Calculated properties

vanadium monoxide (VO) (space group P4/nmm, tetragonal), neutral interstitial H atom, 32 atoms per supercell by PBEsol+DMFT (remark: doubtful: the cells may differ in a second way, such as a distortion that only some of them made, so their differences needn't come from the stated change) → largest lasting magnetic moment of any d shell in the paramagnetic regime 0.698 μ_B, largest equal-time local magnetic moment of any d shell 1.820 μ_B
Ta₅Se₂, neutral Ta monovacancy (next to 14 Ta) in a sheet, 28 atoms per supercell by r2SCAN → electronic density of states near the Fermi level (within about 0.4 eV) 0.670 states/eV per atom
MgBa₃O (space group Pm-3m, cubic) by HSE06 → calculated band gap 0.00 eV
MoNbS₂Se₂ (space group Pmm2, orthorhombic), neutral interstitial H atom, 24 atoms per supercell by SG4 → electronic density of states near the Fermi level (within about 0.4 eV) 0.399 states/eV per atom